In on Ga's site next to Mn on Ga's site in wurtzite GaN (P63mc) (charge -1, spin 5/2, about Cs symmetry, nucleus: Ga with 4 N at 1.90 to 1.96 Å, 3.18 Å from the atom with the most spin, mean of 2 alike) was studied in PBEsol on HSE06 geometries (remark: the isotropic part lacks core polarization), where its A_iso(⁶⁹Ga) equals 11.8 MHz and its anisotropic part (A∥ − a_iso)/2 of the ⁶⁹Ga hyperfine interaction equals 0.55 MHz.